Formula  Space group  System  Functional  Remark  Result  experiment
CaSn2Br6  C2/m, No. 12  Ag_Sn center, on 1 of 6 sublattice sites  HSE06  -  theoretical widest band gap in the vicinity of the Fermi level 3.030 eV; theoretical gap between the highest occupied and lowest unoccupied levels 0.000 eV  -
ordered Cd0.625Zn0.375S  P3m1, No. 156  Ga_Cd center (site 2 of 5), on 1 of 15 sublattice sites  HSE06  -  theoretical widest band gap in the vicinity of the Fermi level 1.807 eV; theoretical gap between the highest occupied and lowest unoccupied levels 0.000 eV  -
In4Ga3N7  R3m, No. 160  V_N^{×} center (site 5 of 7), 42 atoms/cell  HSE06  -  theoretical widest band gap in the vicinity of the Fermi level 1.064 eV; theoretical gap between the highest occupied and lowest unoccupied levels 0.000 eV; total spin moment ms of the cell 1 Bohr magnetons; largest on-site spin moment 0.053 Bohr magnetons  -
PbSnS2  P-1, No. 2  Ga_Sn center, on 1 of 8 sublattice sites  HSE06  doubtful: the cells may differ in a second way, such as a distortion that only some of them made, so their differences needn't come from the stated change  theoretical widest band gap in the vicinity of the Fermi level 0.284 eV  undoped PbSnS2 (Pnma): optical gap 1.05 eV